Relaxed structures from a DFT study of Fe on La's site in La2O3 (P-3m1)

They can include metastable forms, forms that only their symmetry keeps from distorting, and reference structures, such as a clean host or a free molecule. Many lattices were held, and may come from another functional. Learned potentials proposed many of the starting structures, and made any amorphous part.

A supercell with the defect (1 Fe, 47 La and 72 O atoms, net moment 5 μB), relaxed in HSE06:
120
Lattice="0 13.6321 0 11.8057 -6.816 0 0 -6.816 -12.254" pbc="T T T"
O 4.229 -6.977 -12.17
O 7.862 -6.829 -12.244
O 1.968 -3.047 -12.186
O 11.512 -0.161 -12.169
O 7.879 -0.013 -12.243
La 9.852 -7.948 -10.753
La 0 -4.545 -10.783
La 3.935 -4.544 -10.783
La 5.889 -1.132 -10.752
La 1.967 5.706 -10.799
La 5.911 -7.952 -10.74
La 7.862 -4.574 -10.739
La 11.776 -4.518 -10.747
La 1.968 -1.123 -10.748
La 9.83 -1.136 -10.74
La 7.879 2.242 -10.74
La 3.964 2.298 -10.748
O 1.968 -5.66 -10.157
O 7.926 -9.134 -10.107
O 11.781 -9.093 -10.066
O 9.836 -5.682 -10.096
O 3.96 -2.277 -10.065
O 7.815 -2.319 -10.107
O 5.904 1.134 -10.096
O 1.968 1.223 -10.114
O 0.023 4.535 -10.065
O 3.912 4.535 -10.065
O 5.904 -5.653 -10.047
O 9.837 1.163 -10.047
O 5.924 -7.955 -8.265
O 9.819 -7.951 -8.319
O 0.011 -4.552 -8.306
O 3.924 -4.551 -8.306
O 7.871 -4.553 -8.282
O 11.792 -4.542 -8.293
O 1.967 -1.105 -8.274
O 5.922 -1.135 -8.318
O 9.816 -1.139 -8.265
O 3.948 2.274 -8.293
O 7.87 2.263 -8.282
O 1.967 5.727 -8.343
La 11.791 -9.086 -7.672
La 9.834 -5.697 -7.651
La 3.95 -2.269 -7.671
La 7.858 -2.287 -7.656
La 5.907 1.119 -7.651
La 1.968 1.168 -7.693
La 7.883 4.529 -7.657
La 0.023 4.567 -7.673
La 3.912 4.567 -7.672
La 1.968 7.964 -7.669
La 5.891 -5.674 -7.644
La 9.85 1.142 -7.644
O 11.739 -6.829 -6.154
O 4.001 -0.012 -6.154
O 1.968 3.477 -6.199
O 7.917 -6.811 -6.077
O 1.968 -3.366 -6.115
O 5.88 -3.387 -6.121
O 9.86 -3.444 -6.089
O 7.824 0.005 -6.076
O 5.881 3.372 -6.089
O 9.861 3.429 -6.121
O 0.019 6.801 -6.11
O 3.915 6.801 -6.11
La 11.763 -4.522 -4.715
La 1.967 -1.165 -4.726
La 3.977 2.294 -4.715
La 9.832 -7.949 -4.621
La 7.89 -4.565 -4.585
La 3.938 -4.519 -4.591
La 5.908 -1.133 -4.622
La 9.851 -1.145 -4.592
La 7.85 2.251 -4.585
La 11.803 2.297 -4.59
La 1.968 5.7 -4.627
La 5.89 5.672 -4.591
O 1.968 1.147 -4.212
O 7.888 -2.289 -3.958
O 7.853 4.527 -3.957
O 1.968 7.985 -3.96
O 9.89 -5.653 -3.92
O 3.883 -2.236 -3.939
O 9.842 1.135 -3.949
O 5.851 1.163 -3.921
O 0.004 4.495 -3.942
O 3.931 4.495 -3.942
O 5.899 7.951 -3.949
O 0.052 11.395 -3.939
Fe 1.967 1.144 -2.286
O 7.897 -4.566 -2.15
O 5.932 -1.153 -2.219
O 9.864 -1.154 -2.157
O 1.967 -0.753 -2.167
O 0.323 2.093 -2.164
O 3.611 2.093 -2.164
O 7.844 2.25 -2.15
O 11.803 2.311 -2.16
O 1.967 5.723 -2.229
O 5.877 5.663 -2.157
O 9.809 5.663 -2.219
O 3.937 9.127 -2.16
La 9.922 -5.714 -1.503
La 7.88 -2.284 -1.533
La 3.921 -2.181 -1.513
La 5.819 1.103 -1.504
La 9.843 1.136 -1.518
La 0.074 4.497 -1.513
La 3.862 4.498 -1.512
La 7.86 4.532 -1.533
La 1.968 7.975 -1.532
La 5.897 7.952 -1.518
La 0.014 11.45 -1.512
O 9.986 -3.497 -0.082
O 5.754 3.319 -0.082
O 1.968 10.412 -0.102
O 5.897 -3.406 0
O 9.843 3.411 0
O 0.009 6.823 -0.009
O 3.926 6.823 -0.01
